First-principles data

| Compound | Symmetry | Case | Functional | Lattice constant a [Å] | Lattice constant c [Å] | Mean distance from the doped site to its 6 nearest neighbours [Å] | Change in volume per atom [%] |
|---|---|---|---|---|---|---|---|
| Zr4C2SbAs | P-6m2 | point defect Zn_As, site fraction 1/4 | r²SCAN | 3.440 | 13.48 | 2.825 | 0.060 |